Simulation summary

Task: estimate the HSE06 ΔSCF on r2SCAN+rVV10 geometries result for an N atom (in C16H41HfN4; bonded to 2 C and Hf; N-C 1.46 Å, N-Hf 2.11 Å) of reacted Hf(NEt2)4 (turned into C16H41HfN4 (with H from the slab, on O)) on α-cristobalite SiO2(101) with 4.9 single silanols per nm² (coverage 0.61 per nm²) (remark: not checked against measurements; other products may be lower).
Answer: N 1s core-level shift (CLS) vs. N bonded to 2 C and Hf in gas-phase TDEAH -0.56 eV

Q: What does HSE06-D3(BJ)//r2SCAN+rVV10 give for the reaction O-TiCl3* + H2O → O-TiCl2(OH)* + HCl (co-reactant's ligand exchange; following O-H* + TiCl4 → O-TiCl3* + HCl; the grafted Ti is bonded to two O and one OH of the surface) on hydroxylated monoclinic ZrO$_{2}$(001) surface bearing 7.5 bridging OH per nm² (computational cell spanning 1.07 nm^2)?
A: The calculated band gap of the thin slab before the reaction step (surface states included) is 4.09 eV, the vacuum-aligned highest occupied eigenvalue of the initial slab is -8.36 eV, the vacuum-referenced LUMO level of the slab prior to the reaction is -4.28 eV, the calculated E$_{gap}$ (thin slab, incl. surface states, after reaction, any gas product removed) is 4.52 eV, the highest occupied level of the slab relative to the vacuum level after the reaction and removal of any gaseous product is -8.31 eV and the vacuum-referenced LUMO level of the slab after the step and desorption of any gaseous product is -3.78 eV.

Task: estimate the HSE06 hybrid DFT result for an O vacancy near the interface of Al2O3 on Ga-terminated GaAs(001) (0.1 Å into the amorphous Al2O3 from interface 2, the lower cation-terminated (001) face of GaAs against Al2O3, at a site bonded to 1 Al + 2 Ga) (remark: one site in one model).
Answer: M$_{tot}$ (spin) for charge state +2 0.00 μ_B and shortest interatomic distance across the vacant site, Al-Ga, for charge state q = +2 3.46 Å

Q: What does G0W0@ωB97X-D3(BJ)//ωB97X-D3(BJ) give for gaseous SeI3 (name: selenium triiodide) (remark: not checked against measurements)?
A: The binding energy of the occupied level numbered 1 from the HOMO, degenerate sets counted once is 8.3 eV, the binding energy of the occupied level numbered 2 from the HOMO, degenerate sets counted once is 9.3 eV, the binding energy of the occupied level numbered 3 from the HOMO, degenerate sets counted once is 9.6 eV, the binding energy of the occupied level numbered 4 from the HOMO, degenerate sets counted once is 9.7 eV, the binding energy of the occupied level numbered 5 from the HOMO, degenerate sets counted once is 10.0 eV and the binding energy of the occupied level numbered 6 from the HOMO, degenerate sets counted once is 10.1 eV.